La3Cu2Ag4 [C2/m]; r2SCAN; field gradient Vzz (Cu) 5.66 ×10²¹ V/m²; field gradient's asymmetry (Cu) 0.00; quadrupole coupling size (Cu) 30.1 MHz; highest NQR line (Cu) 15.1 MHz
Cs3WF7 [P4/mbm]; r²SCAN+U; field gradient Vzz (W) -29.2 ×10²¹ V/m²; field gradient's asymmetry (W) 0.02
POCl2F [P21/c]; r²SCAN+rVV10; field gradient Vzz (F) 17.5 ×10²¹ V/m²; field gradient's asymmetry (F) 0.06
D022 NbAl3; r2SCAN; field gradient Vzz (Nb) -8.81 ×10²¹ V/m²; field gradient's asymmetry (Nb) 0.00; quadrupole coupling size (Nb) 68.2 MHz; highest NQR line (Nb) 11.4 MHz
rhombohedral Na2Li2SrBi2 [R-3m]; r²SCAN+rVV10; field gradient Vzz (Bi) 13.0 ×10²¹ V/m²; field gradient's asymmetry (Bi) 0.00; quadrupole coupling size (Bi) 132 MHz; highest NQR line (Bi) 22.0 MHz
orthorhombic LiCaPaS4 [Imma]; r²SCAN+rVV10; field gradient Vzz (Li) -0.048 ×10²¹ V/m²; field gradient's asymmetry (Li) 0.70; quadrupole coupling size (Li) 0.047 MHz; highest NQR line (Li) 0.025 MHz; field gradient Vzz (Ca) 1.22 ×10²¹ V/m²; field gradient's asymmetry (Ca) 0.09
triclinic PbC12N4H10Br2 [P-1]; r²SCAN+rVV10; field gradient Vzz (Pb) 5.17 ×10²¹ V/m²; field gradient's asymmetry (Pb) 0.28; field gradient Vzz (Br) -8.87 ×10²¹ V/m²; field gradient's asymmetry (Br) 0.54; quadrupole coupling size (Br) 66.2 MHz; highest NQR line (Br) 34.7 MHz
rhombohedral Cu3Zn2Al2 [R-3m]; r2SCAN; field gradient Vzz (Zn) 3.03 ×10²¹ V/m²; field gradient's asymmetry (Zn) 0.00; quadrupole coupling size (Zn) 8.95 MHz; highest NQR line (Zn) 2.68 MHz; field gradient Vzz (Al) -1.39 ×10²¹ V/m²; field gradient's asymmetry (Al) 0.00
orthorhombic Ca3Mg4Ge4 [Immm]; r2SCAN; field gradient Vzz (Mg) -0.51 ×10²¹ V/m²; field gradient's asymmetry (Mg) 0.47; quadrupole coupling size (Mg) 2.48 MHz; highest NQR line (Mg) 0.715 MHz
Rb2FeNpO6 [Fm-3m]; r²SCAN+U; field gradient Vzz (O) 6.54 ×10²¹ V/m²; field gradient's asymmetry (O) 0.00; quadrupole coupling size (O) 4.05 MHz; highest NQR line (O) 1.21 MHz
ZnIn9Bi2 [P4/mmm]; r2SCAN; field gradient Vzz (Zn) 1.04 ×10²¹ V/m²; field gradient's asymmetry (Zn) 0.00; quadrupole coupling size (Zn) 3.07 MHz; highest NQR line (Zn) 0.920 MHz; field gradient Vzz (Bi) 10.8 ×10²¹ V/m²; field gradient's asymmetry (Bi) 0.00
monoclinic InSb2Se4Br [C2/m]; r²SCAN+rVV10; field gradient Vzz (In) -7.92 ×10²¹ V/m²; field gradient's asymmetry (In) 0.47; quadrupole coupling size (In) 148 MHz; highest NQR line (In) 24.2 MHz; field gradient Vzz (Br) -15.1 ×10²¹ V/m²; field gradient's asymmetry (Br) 0.26
orthorhombic SrCaMgSbAs [Cmc2_1]; r²SCAN+rVV10; field gradient Vzz (Sb) -11.2 ×10²¹ V/m²; field gradient's asymmetry (Sb) 0.92; quadrupole coupling size (Sb) 148 MHz; highest NQR line (Sb) 39.5 MHz; field gradient Vzz (As) -5.58 ×10²¹ V/m²; field gradient's asymmetry (As) 0.42
rhombohedral Na8ZrSi6O18 [R-3m]; r2SCAN; field gradient Vzz (Zr) -3.51 ×10²¹ V/m²; field gradient's asymmetry (Zr) 0.00; quadrupole coupling size (Zr) 15.0 MHz; highest NQR line (Zr) 4.49 MHz; field gradient Vzz (Si) -4.39 ×10²¹ V/m²; field gradient's asymmetry (Si) 0.59
orthorhombic SrPdTl2 [Cmcm]; r2SCAN; field gradient Vzz (Sr) 4.51 ×10²¹ V/m²; field gradient's asymmetry (Sr) 0.72; quadrupole coupling size (Sr) 33.2 MHz; highest NQR line (Sr) 5.30 MHz; field gradient Vzz (Pd) 4.96 ×10²¹ V/m²; field gradient's asymmetry (Pd) 0.07
Nb4GaAlC2 [P-6m2]; r2SCAN; field gradient Vzz (Ga) -13.5 ×10²¹ V/m²; field gradient's asymmetry (Ga) 0.00; quadrupole coupling size (Ga) 55.9 MHz; highest NQR line (Ga) 28.0 MHz; field gradient Vzz (Al) -4.16 ×10²¹ V/m²; field gradient's asymmetry (Al) 0.00
monoclinic C8H7BrO4 [P2_1/c]; r²SCAN+rVV10; field gradient Vzz (Br) 79.9 ×10²¹ V/m²; field gradient's asymmetry (Br) 0.16; quadrupole coupling size (Br) 596 MHz; highest NQR line (Br) 299 MHz
DyPS4 [I41/acd]; r2SCAN; field gradient Vzz (P) 0.46 ×10²¹ V/m²; field gradient's asymmetry (P) 0.67
Zr2V3Mo [R-3m]; r2SCAN; field gradient Vzz (Zr) 5.42 ×10²¹ V/m²; field gradient's asymmetry (Zr) 0.06; quadrupole coupling size (Zr) 23.1 MHz; highest NQR line (Zr) 6.92 MHz; field gradient Vzz (V) 2.35 ×10²¹ V/m²; field gradient's asymmetry (V) 0.34
orthorhombic CaCuZn4 [Pmma]; r2SCAN; field gradient Vzz (Ca) 1.33 ×10²¹ V/m²; field gradient's asymmetry (Ca) 0.59; quadrupole coupling size (Ca) 1.31 MHz; highest NQR line (Ca) 0.271 MHz; field gradient Vzz (Cu) -1.83 ×10²¹ V/m²; field gradient's asymmetry (Cu) 1
rhombohedral HfTi4S8 [R-3m]; r2SCAN; field gradient Vzz (Hf) 3.60 ×10²¹ V/m²; field gradient's asymmetry (Hf) 0.00; quadrupole coupling size (Hf) 293 MHz; highest NQR line (Hf) 62.8 MHz
hexagonal MgRh6As4 [P-6m2]; r2SCAN; field gradient Vzz (Mg) 0.04 ×10²¹ V/m²; field gradient's asymmetry (Mg) 0.00; quadrupole coupling size (Mg) 0.211 MHz; highest NQR line (Mg) 0.063 MHz
tetragonal ScHf3Cu2 [P4mm]; r2SCAN; field gradient Vzz (Sc) -1.21 ×10²¹ V/m²; field gradient's asymmetry (Sc) 0.00; quadrupole coupling size (Sc) 6.43 MHz; highest NQR line (Sc) 1.38 MHz
tetragonal Rb2CaSnO4 [I-4]; r2SCAN; field gradient Vzz (Ca) 3.14 ×10²¹ V/m²; field gradient's asymmetry (Ca) 0.00; quadrupole coupling size (Ca) 3.10 MHz; highest NQR line (Ca) 0.664 MHz; field gradient Vzz (Sn) 5.82 ×10²¹ V/m²; field gradient's asymmetry (Sn) 0.00
tetragonal SrNb2As2 [I4/mmm]; r2SCAN; field gradient Vzz (Sr) -4.05 ×10²¹ V/m²; field gradient's asymmetry (Sr) 0.00; quadrupole coupling size (Sr) 29.9 MHz; highest NQR line (Sr) 4.98 MHz; field gradient Vzz (Nb) 7.12 ×10²¹ V/m²; field gradient's asymmetry (Nb) 0.00
Y2Ti2Si2C [I4/mmm]; r2SCAN; field gradient Vzz (Y) -5.97 ×10²¹ V/m²; field gradient's asymmetry (Y) 0.00; field gradient Vzz (Ti) -11.8 ×10²¹ V/m²; field gradient's asymmetry (Ti) 0.01; quadrupole coupling size (Ti) 70.6 MHz; highest NQR line (Ti) 15.1 MHz
C20H14CdN16S2 [P-1]; r²SCAN+rVV10; field gradient Vzz (Cd) 4.17 ×10²¹ V/m²; field gradient's asymmetry (Cd) 0.92; field gradient Vzz (S) 21.1 ×10²¹ V/m²; field gradient's asymmetry (S) 0.07; quadrupole coupling size (S) 35.4 MHz; highest NQR line (S) 17.7 MHz
Ba2SnTaO6 [I4/m]; r2SCAN; field gradient Vzz (Ta) 1.12 ×10²¹ V/m²; field gradient's asymmetry (Ta) 0.00; quadrupole coupling size (Ta) 85.8 MHz; highest NQR line (Ta) 18.4 MHz
orthorhombic Zr3PtP [Cmcm]; r2SCAN; field gradient Vzz (P) -0.75 ×10²¹ V/m²; field gradient's asymmetry (P) 0.19
CaInSn [P63/mmc]; r2SCAN; field gradient Vzz (In) 5.75 ×10²¹ V/m²; field gradient's asymmetry (In) 0.00; quadrupole coupling size (In) 107 MHz; highest NQR line (In) 17.9 MHz; field gradient Vzz (Sn) -5.68 ×10²¹ V/m²; field gradient's asymmetry (Sn) 0.00
ZnZr8N4 [I4/m]; r2SCAN; field gradient Vzz (Zn) 1.28 ×10²¹ V/m²; field gradient's asymmetry (Zn) 0.00; quadrupole coupling size (Zn) 3.78 MHz; highest NQR line (Zn) 1.13 MHz; field gradient Vzz (N) -0.54 ×10²¹ V/m²; field gradient's asymmetry (N) 0.44
La8CuGa2 [C2/m]; r2SCAN; field gradient Vzz (Cu) -1.48 ×10²¹ V/m²; field gradient's asymmetry (Cu) 0.71; quadrupole coupling size (Cu) 7.88 MHz; highest NQR line (Cu) 4.26 MHz; field gradient Vzz (Ga) -2.61 ×10²¹ V/m²; field gradient's asymmetry (Ga) 0.74